{"compound": "LaCo2Ni2Zn", "space_group": "Ama2", "method": "PBEsol", "ΔE_f [eV per atom]": -0.15}
{"compound": "Bi2O2S", "space_group": "I4/mmm", "method": "SCAN", "remark": "doubtful: it includes the strain energy of another functional's geometry", "ΔE_f [eV per atom]": -0.98}